First-principles data

compound & space group & case & theory & remark & surface energy per unit area [J/m2] \\
\hline
Mn$_2$IrAu(110) surface & P4/mmm & 7.9 Å thick film & MACE-MPA-0 (machine-learned potential) & not the ground state & 1.49 \\